Simulation summary

* YMoO3 (Pnma): r²SCAN, with HSE06's ε∞ static relative permittivity 18.9
* Ruddlesden-Popper Ba2SnO4 (I4/mmm): r²SCAN static relative permittivity 17.3